{"formula": "gas-phase ligand exchange Ti(N(CH3)2)3Cp + BH3 → TiH(N(CH3)2)2Cp + BH2N(CH3)2", "xc": "ωB97X-D3(BJ)", "Ti-N distance (reacting bond in the first reactant) [Å]": 1.91, "Ti-N Mayer bond order (reacting bond in the first reactant)": 1.00, "Hirshfeld charge on the Ti in the first reactant [e]": 0.44, "B-H distance (reacting bond in the second reactant) [Å]": 1.20, "B-H Mayer bond order (reacting bond in the second reactant)": 0.98, "Hirshfeld charge on the B in the second reactant [e]": 0.18}
{"formula": "second transition state in the aqueous cleavage of the Ti-N bond of Ti(OH)3-NH2 (a cluster model of the oxidised surface of a nitride of Ti) by HCl", "case": "3 further explicit waters, etchant at 1 mol/L, its parts already together, a path on which the metal first binds the new group; at this point: 2 H transfers", "xc": "B3LYP-D4/C-PCM", "Ti-N distance (bond to the leaving group) [Å]": 1.992, "magnitude of the imaginary frequency [cm-1]": 772}
{"formula": "the gas-phase protolysis TiBr4 + (CH3)3CNH2 → Ti((CH3)3CNH)Br3 + HBr", "xc": "ωB97X-D3(BJ)", "Ti-N distance (new bond in the first product) [Å]": 1.81, "Ti-N Mayer bond order (new bond in the first product)": 1.32, "Hirshfeld charge on the Ti in the first product [e]": 0.36, "H-Br distance (new bond in the second product) [Å]": 1.42, "H-Br Mayer bond order (new bond in the second product)": 0.99}
{"formula": "reaction TiCl₄(g) + SiH₃N(CH₃)₂(g) → Ti(N(CH₃)₂)Cl₃(g) + SiH₃Cl(g) (ligand exchange)", "xc": "ωB97X-D3(BJ)", "Ti-N distance (new bond in the first product) [Å]": 1.81, "Ti-N Mayer bond order (new bond in the first product)": 1.24, "Hirshfeld charge on the Ti in the first product [e]": 0.43, "Si-Cl distance (new bond in the second product) [Å]": 2.05, "Si-Cl Mayer bond order (new bond in the second product)": 1.13, "Hirshfeld charge on the Si in the second product [e]": 0.34}
{"formula": "product complex of the gas-phase ligand exchange Ti(N(CH3)2)4 + AlCl3 → Ti(N(CH3)2)3Cl + Al(N(CH3)2)Cl2", "case": "spin multiplicity 1", "xc": "ωB97X-D3(BJ)", "Ti-N distance (bond that the reaction breaks) [Å]": 2.38, "Ti-N Mayer bond order (bond that the reaction breaks)": 0.32, "Al-Cl distance (bond that the reaction breaks) [Å]": 3.93, "Al-Cl Mayer bond order (bond that the reaction breaks)": 0.00, "Ti-Cl distance (bond that the reaction forms) [Å]": 2.27, "Ti-Cl Mayer bond order (bond that the reaction forms)": 1.13}
{"formula": "first transition state in the aqueous cleavage of the Ti-N bond of Ti(OH)3-NHTi(OH)3 (a cluster model of the oxidised surface of a nitride of Ti) by HF2⁻", "case": "3 further explicit waters, etchant at 1 mol/L, a path on which the metal first binds the new group; at this point: Ti-F forms", "xc": "B3LYP-D4/C-PCM", "Ti-N distance (bond to the leaving group) [Å]": 2.050, "magnitude of the imaginary frequency [cm-1]": 90, "Ti-F distance (forming bond) [Å]": 2.983, "angle between the forming bond and the bond to the leaving group [degrees]": 67}
{"formula": "second intermediate in the aqueous cleavage of the Ti-N bond of Ti(OH)3-NHTi(OH)3 (a cluster model of the oxidised surface of a nitride of Ti) by NH2OH (by its O)", "case": "3 further explicit waters, etchant at 1 mol/L, a path on which the metal first binds the new group; at this point: with the bond whole and a new group other than water on the metal", "xc": "B3LYP-D4/C-PCM", "Ti-N distance (bond to the leaving group) [Å]": 2.158}